DFT results

Q: What does MACE-MPA-0 (machine-learned potential) give for GdAlO3 (gadolinium aluminate) in C2/m?
A: The E_form is -3.37 eV per atom.
When GdAlO3 (perovskite, Pnma) is measured, the formation enthalpy is -1785 kJ/mol (298 K).

Q: What does PBEsol+D3(BJ) give for In2GaP3 in I-4m2 (remark: doubtful: it includes the strain energy of another functional's geometry)?
A: The E_form is -0.19 eV per atom.

Q: What does MACE-MPA-0 (machine-learned potential) give for CeTiS2 in R-3m?
A: The E_form is -1.61 eV per atom.

Task: estimate the DFT (PBE) result for K2PtSi2 in P-3m1.
Answer: E_form -0.03 eV per atom